DFT results

| Formula | System | Method | Result |
|---|---|---|---|
| gaseous TaI2⁺ | triplet, cation of: tantalum diiodide | ωB97X-D3(BJ) | Ta–I distance (center to ligand) 2.515 Å; ∠I–Ta–I 120 ° |
| reactant adduct of the vapor-phase abstraction step TaI₅ + SiH₃ → TaI₄ + SiH₃I | multiplicity: doublet | ωB97X-D3(BJ) | tantalum–iodine distance for the bond that the reaction cleaves 2.67 Å; Mayer bond index of the Ta-I bond that the reaction cleaves 1.14; Si–I separation for the bond created by the reaction 3.47 Å; Mayer bond order for the silicon–iodine bond established in the course of the reaction 0.09 |
| gas-phase ligand-exchange intermediate (reactants TaI₅ + Al(CH₃)₃, products Ta(CH₃)I₄ + Al(CH₃)₂I) | singlet, both breaking and forming bonds present | ωB97X-D3(BJ) | tantalum–iodine distance for the bond that the reaction cleaves 2.85 Å; Mayer bond index of the Ta-I bond that the reaction cleaves 0.74; aluminum–carbon distance for the bond that the reaction cleaves 2.12 Å; Mayer bond index of the Al-C bond that the reaction cleaves 0.53; Ta–C separation for the bond created by the reaction 2.38 Å; Mayer bond order for the tantalum–carbon bond established in the course of the reaction 0.68 |
| gas-phase proton-transfer reaction TaI₅ + HCOOH → Ta(HCOO)I₄ + HI | - | ωB97X-D3(BJ) | length of the reacting Ta–I bond in the first reactant 2.61 Å; Mayer bond order of the reacting Ta-I bond in the first reactant 1.26; Hirshfeld charge of Ta in the first reactant 0.34 e; r(H-O) for the reacting bond of reactant 2 0.97 Å; H–O Mayer bond order in the second reactant (reacting bond) 0.95 |